DFT results

At the RPBE//rev-vdW-DF2 level, a layer of F adatoms on the N-terminated ε-TaN(101̄1) surface (slab area 1.12 × 10⁻¹⁴ cm² per cell) (remark: not checked against measurements; the surface itself rearranges; may be far too high, as forms that rebuild the surface were set aside) shows an adsorbate formation energy averaged over the layer, 17.9 nm⁻², with the chemical potential set by F₂(g) of -3.44 eV.

At the transition-state theory on r2SCAN+rVV10 level, the reaction H* + H* → H2(g) (recombinative desorption) at two neighbouring rebonded atoms at a step's foot (Si-H and Ge-H) on H/Si(001)-(2×1) with rebonded SB-type steps (slab model with a 4.73 nm² lateral cell) (remark: this method missed its lab check on barriers) shows a base-10 logarithm of the barrier-crossing rate constant in s⁻¹ at 400 °C of -0.5, a base-10 logarithm of the barrier-crossing rate constant in s⁻¹ at 600 °C of 2.9, a base-10 logarithm of the barrier-crossing rate constant in s⁻¹ at 800 °C of 5.1 and a base-10 logarithm of the barrier-crossing rate constant in s⁻¹ at 1000 °C of 6.6.

At the scalar-relativistic r2SCAN level, a pair of neutral Al and Nb atoms in vacuum (lowest electronic state found, head-on collision, vs. center-of-mass energy) (remark: not checked against measurements) shows a minimum internuclear distance at a collision energy of 1000 eV of 0.510 Å and a minimum internuclear distance at a collision energy of 3000 eV of 0.3367 Å.

According to rev-vdW-DF2 on r2SCAN+rVV10 geometries, one H2O molecule in a-SiOₓ (x = 1.5, Si₄₄O₆₆ model) (min.-energy site, 1 cell, d(center–nearest atom) = 2.79 Å in pristine glass, min. contact d(H···O) = 2.07 Å) (remark: not checked against measurements; the glass is a bond-switching model) has an incorporation energy relative to the isolated gas species (negative if bound) of -0.57 eV.

According to ωB97X-D3(BJ), gaseous As(CF3)2⁺ (singlet, rearranged, cation of: bis(trifluoromethyl)arsenic) has a zero point energy (ZPE) of 0.759 eV.

According to HSE06-D3(BJ)//r2SCAN+rVV10, the reaction O-H* + HfCp(NMe2)3 → O-Hf(C5H5)(NMe2)2* + HNMe2 (HfCp(NMe2)3 = (cyclopentadienyl)tris(dimethylamido)hafnium) at a full inhibitor layer of trichloro(propyl)silane (bound by Si(nPr)Cl3 + H* → SiC3H7Cl2* + HCl; 2.5 per nm²) on amorphous HfO₂ surface with an OH density of 6.7 nm⁻² (1.19 nm² of surface per supercell) (remark: not checked against measurements; a spectator ligand has slipped on or left its metal; one patch of a glass that a learned potential made) has an energy of the adsorbed products relative to the separated reactants of 1.39 eV.

According to rev-vdW-DF2 with HSE06 band edges, an interstitial magnesium atom in rhombohedral InSe (each chemical potential set to the energy per atom of the pure element) (remark: a lower state may be missing; not checked against measurements) has a formation energy for E_F in the middle of the band gap of -0.58 eV and a thermodynamically stable charge state at E_F = E_VBM + E_g/2 of 2 e.

According to scalar-relativistic LDA, a pair of neutral Kr and Sb atoms in vacuum (lowest-energy state found, with respect to the isolated atoms) (remark: not checked against measurements) has an interaction energy at a separation of 2.2 Å of 2.596 eV, an interaction energy at a separation of 2.4 Å of 1.450 eV, an interaction energy at a separation of 2.6 Å of 1.012 eV, an interaction energy at a separation of 2.8 Å of 0.523 eV, an interaction energy at a separation of 3 Å of 0.215 eV and an interaction energy at a separation of 3.25 Å of 0.034 eV.

According to r2SCAN+rVV10, the reaction La-O + HF → La-F + H-O of one molecule with one La-O bond in La₂Si₂O₇ (amorphous) (attack at the La of one LaO7 unit, on a typical 2.45 Å bond whose leaving O is linked to 1 Si and 2 La at 97° and 145° to it) (remark: a learned potential made the glass; other bonds change too; the molecule falls apart with no barrier) has a zero-point energy correction to the reaction energy (relative to the free gas and the empty glass) of 0.10 eV.

According to r2SCAN+rVV10, a freestanding ZrO₂ membrane with (011) faces and 5 cation layers, derived from the centrosymmetric Pbcn polymorph (Miller indices referred to a 5.0 × 5.6 × 5.2 Å cell, clean surface) (remark: the same calculation in HSE06 missed its lab check; the Pbcn crystal isn't quite a minimum; it may have no barrier to the lower form; only metastable; the k-mesh can miss a band edge) has an E_vac − E_VBM(bulk) averaged over both surfaces of 6.65 eV.

At the HSE06 on r2SCAN geometries level, an O atom (bonded to 2 Ga and 1 Zn; 3.98 Å from the defect) at interstitial H (charge +1; as a hydroxyl; nearest metals Zn at 2.3 Å, Ga at 2.4 Å, Ga at 2.7 Å, Zn at 2.8 Å and Zn at 3.2 Å) in amorphous 1:1:4 indium-gallium-zinc oxide (remark: such values missed their lab check; a learned potential made the glass; includes a lasting rearrangement of the glass) shows an electric quadrupole coupling constant C_Q of the O-17 nucleus of 5.12 MHz.

At the BEEF-vdW on rev-vdW-DF2 geometries level, an ordered monolayer of the alkene C10H20 (Si-H* + R-CH=CH2 → Si-CH2CH2R*, R = octyl) on H/Si(111) (1 ML, on-top sites) (3.13 molecules/nm², 2 per cell) (remark: not checked against measurements) shows a reaction energy per molecule relative to the uncoated surface and gas-phase molecules (negative = favorable) of -1.65 eV.

At the DFT-r2SCAN level, Cd on Si's site in 4H-SiC (P63mc) (on the hexagonal site of Si, net spin 3 μB at charge +1 and 2 μB at charge 0) (remark: this method missed its lab check) shows a transition level ε(+/0) measured from the VBM of 0.20 eV and a transition level ε(+/0) measured down from the CBM of 2.40 eV.

According to harmonic transition-state theory on r2SCAN+rVV10//rev-vdW-DF2, the dissociation of an adsorbed C6 chain into 2 adsorbed CCC fragments on the Al-terminated Al₃Ta(110) surface (chain-C6: a chain of bare carbon atoms) (remark: the same calculation in rev-vdW-DF2 missed its lab check on barriers) has a lg(k_fwd/s⁻¹) at 200 °C of 1.6, a lg(k_fwd/s⁻¹) at 300 °C of 3.6, a lg(k_fwd/s⁻¹) at 400 °C of 5.0 and a log10 of the reverse rate coefficient in s⁻¹ per surface site at 300 °C, for unit coverages of the reacting species of -18.0.

According to r2SCAN+rVV10, a rearranged form of fluorinated rutile TiO2(110), with terminal F and bridging F, after adsorbing 7.0 HF per nm² (1.15 nm² cell) (remark: a rebuilt layer, which a real surface needn't reach; sensitive to the slab's thickness) has a n_bb,broken per simulation cell of 19.

According to DFT (LDA), wurtzite AlN containing 8.33 at.% indium relative to total cations ((0001) thin film under +1% biaxial strain, one quasirandom Al₄₄In₄N₄₈ supercell, monodomain state) (remark: the same calculation in r2SCAN+rVV10 missed its lab check) has a clamped-film piezoelectric coefficient d33,f along the film normal of 5.21 pm/V.

According to DFT-r2SCAN, an antimony atom occupying a hafnium lattice site in HfZrO₄ (No. 7) (ordered alloy, lowest-energy configuration for each charge state) (remark: not checked against measurements) has a transition level ε(+/−) measured from the VBM of 2.50 eV, a ∂(ε(+1/-1) − E_VBM)/∂P of 27 meV/GPa and a pressure derivative of the (+1/-1) level depth below the conduction-band minimum of -14 meV/GPa.

At the ωB97M-V//ωB97X-D3(BJ) level, the gas-phase oxidative addition RuCl2(CO)2 + NH3 → RuH(NH2)Cl2(CO)2 (remark: this method missed its lab check on transition metals' reaction enthalpies) shows a Δ_rH(298 K) of 56.8 kJ/mol, a free enthalpy of reaction Δ_rG at 100 °C and 1 bar of 113.1 kJ/mol, a free enthalpy of reaction Δ_rG at 200 °C and 1 bar of 127.9 kJ/mol, a free enthalpy of reaction Δ_rG at 300 °C and 1 bar of 142.4 kJ/mol and a free enthalpy of reaction Δ_rG at 400 °C and 1 bar of 156.7 kJ/mol.

According to r2SCAN+rVV10, the reaction O-H* + Si2Cl6 → O-SiCl3* + SiHCl3 (first ligand exchange; SiCl3 = trichlorosilyl) on α-cristobalite SiO2(101) with 4.9 single silanols per nm² (1.63 nm² cell) has a ΔZPE‡ relative to the adsorbed pre-reaction complex of -0.08 eV, a zero-point energy of the transition state relative to that of the isolated reactants of -0.06 eV, a zero-point vibrational energy (ZPVE) correction to the adsorption energy prior to reaction of 0.02 eV and a ZPE correction to the reaction energy from separated reactants to separated products of -0.04 eV.

At the RPBE level, tantalum impurity at the Σ5 (310)[001] symmetric tilt boundary in fcc rhodium (areal solute density 1.09 atoms/nm²) (remark: the same calculation in r2SCAN missed its lab check) shows an energy change on moving the solute from its most stable bulk Rh site to the most stable segregation site (negative if bound) of -0.20 eV.

According to optB88-vdW//rev-vdW-DF2, MoOF₂ on the (111) surface of molybdenum (remark: the same calculation in rev-vdW-DF2 missed its lab check) has an adsorption energy E_ads (negative = bound) of -5.95 eV and a formation energy taking Mo(s), HF(g), H₂O(g) and H₂(g) as the reference states of -4.87 eV.

At the RPBE//r2SCAN+rVV10 level, an initially clean α-Al₂O₃(0001) slab in which 10.2 oxygen atoms per nm² have each been exchanged for 2 F (periodic surface cell, 1.37 nm² in area) (remark: a rebuilt layer, which a real surface needn't reach) shows a vacuum potential energy step change from the unmodified surface, relative to the deep-slab potential of 2.82 eV.

At the r2SCAN-D4//ωB97X-D3(BJ) level, the gas-phase reaction CoCp(CO) + Si(OH)(NH2)3 → CoH(OSi(NH2)3)Cp(CO) (second reactant: a molecular model of a silanol on nitride; surface modeled: silicon nitride) (remark: not checked against measurements) shows an activation enthalpy at 298 K relative to the separated reactants on the triplet surface of 80.6 kJ/mol.

According to PBE0-D3(BJ)//ωB97X-D3(BJ), the gas-phase dissociation ScCl2(OMe) → ScCl2 + OCH3 (remark: not checked against measurements) has a bond dissociation energy at 0 K of 4.97 eV.

According to r2SCAN+rVV10, anatase-type TiO₂ doped with 1 Ti-site Gd and 1 O-site F per 8 formula units (stress-free, lowest-energy arrangement identified) (remark: this method missed its lab check; these methods wrongly put other TiO2 phases below rutile) has an energy relative to rutile of -41.3 meV per formula unit.

According to transition-state theory on optB88-vdW//r2SCAN+rVV10, the reaction [C5H14NSi]* + Ru(EtCp)2 → EtCp* + [C5H14NSi]Ru(EtCp)* (Ru(EtCp)2 = bis(ethylcyclopentadienyl)ruthenium) at a full inhibitor layer of (dimethylamino)trimethylsilane (bound by SiMe3(NMe2) → SiC5H14N* + ½ H2; 1.9 per nm²) on clean Ru(0001) (supercell area 1.57 nm², p_gas = 10 Pa) (remark: not checked against measurements; from a constrained structure, not a true saddle; the final products' energy is unknown; with estimated vibrations) has a base-10 logarithm of the per-site net rate in s⁻¹ at 150 °C, assuming no competing reactions of -48.4, a base-10 logarithm of the per-site net rate in s⁻¹ at 250 °C, assuming no competing reactions of -39.5 and a base-10 logarithm of the per-site net rate in s⁻¹ at 350 °C, assuming no competing reactions of -33.4.

According to a collision-limit estimate on ωB97M(2)//PBE0-D3(BJ), the gas-phase reaction InEtCl2 → InEtCl + Cl (remark: not checked against measurements) has an upper-limit estimate of log10(k_∞ / s⁻¹) at T = 200 °C of -24.8, an upper-limit estimate of log10(k_∞ / s⁻¹) at T = 300 °C of -17.4 and an upper-limit estimate of log10(k_∞ / s⁻¹) at T = 400 °C of -12.2.

According to rev-vdW-DF2, SiClN(C(CH3)(NCH(CH3)2))(CH(CH3)2) adsorbed on Co/Si-terminated CoSi(100) (remark: this method missed its lab check) has a ΔE_f (references: CH₄(g), NH₃(g), SiH₄(g), HCl(g), H₂(g)) of 3.49 eV.

According to r2SCAN+rVV10, ZrO₂ (tetragonal, P42/nmc, (100) orientation) between the Si-terminated (001) faces of two CoSi₂ electrodes shorted together (8 cation planes thick, clamped to the polar phase's lattice, pseudocubic indices, fourfold axis in the plane along the polar phase's long axis, fluorite-type CoSi2 strained to fit the film, abrupt single-domain model) (remark: not checked against measurements; the film's middle turned polar) has a total energy of the capacitor minus that of its polar-film counterpart of -1 meV per formula unit.

At the DFT (LDA) level, monoclinic (P21/c) HfO₂ where La and Al occupy 6.25% and 6.25% of the cation sites and compensating vacancies occupy 3.12% of the O sites (zero pressure, one Hf₂₈La₂Al₂O₆₂ SQS) (remark: not checked against measurements; the polar phase is strongly distorted) shows an energy referenced to the polar Pca21 structure of -21.5 meV per formula unit.

According to CCSD(T)//ωB97X-D3(BJ), the oxidative addition RuCl₂(CO)₂(g) + H₂(g) → RuH₂Cl₂(CO)₂(g) (remark: the same calculation in ωB97M-V missed its lab check on transition metals' reaction enthalpies; a species has a lower, rearranged form) has a Δ_rH(298 K) of -14.5 kJ/mol.

At the DFT (LDA) level, t-Hf₀.₅Zr₀.₅O₂:Mg (P42/nmc) with 3.12% Mg on the cation sublattice and 1.56% charge-compensating V_O on the O sublattice (epitaxially strained to the (111) plane of the polar phase at +1% biaxial strain, in its own lowest-energy orientation, single Zr₁₆Hf₁₅MgO₆₃ SQS) (remark: not checked against measurements; the tetragonal cell is distorted, and is tetragonal only on average) shows a calculated bandgap energy (counting any defect levels) of 4.1 eV.